DFT results

| compound | case | method | remark | result |
|---|---|---|---|---|
| the gas-phase reaction VF4 + H2O → VF3(OH) + HF | - | transition-state theory on ωB97M-V//PBE0-D3(BJ) | not checked against measurements; the saddle lies below the separated products; the barrier from the reactants' complex may be much higher | log10 of the reaction frequency per molecule (s⁻¹) in 100 Pa of co-reactant at 200 °C -0.2; log10 of the reaction frequency per molecule (s⁻¹) in 100 Pa of co-reactant at 300 °C 0.3; log10 of the reaction frequency per molecule (s⁻¹) in 100 Pa of co-reactant at 400 °C 0.7 |
| sp²-bonded amorphous phase of BN | one H2 molecule, lowest-energy interstitial site of one cell, centre 2.85 Å from the nearest pristine host atom, shortest contact with the host H···B 2.69 Å | rev-vdW-DF2 on r2SCAN+rVV10 geometries | not checked against measurements; the glass is a bond-switching model; for the intact gas, which may also react with the glass | incorporation energy relative to the isolated gas species (negative if bound) -0.15 eV |
| reaction Al(CH3CH(CH2)CH3)I2* → AlI2* + CH3CH(CH2)CH3* on Al-terminated θ-CuAl2(001) | - | harmonic transition-state theory on optB88-vdW//rev-vdW-DF2 | the same calculation in rev-vdW-DF2 missed its lab check on barriers | log10 of the rate constant of the forward reaction in s⁻¹ at 200 °C 2.5; log10 of the rate constant of the forward reaction in s⁻¹ at 300 °C 4.2; log10 of the rate constant of the forward reaction in s⁻¹ at 400 °C 5.5; log10 k_b (s⁻¹ per site, unit coverages) at 300 °C 5.3; log10 of the reactive sticking coefficient at 300 °C 0.0 |
| the gas-phase ion-pair formation e⁻ + CCl → C⁺ + Cl⁻ + e⁻ | - | PBE0-D3(BJ)//ωB97X-D3(BJ) | not checked against measurements | minimum energy thermochemically required for the reaction at 0 K 12.30 eV |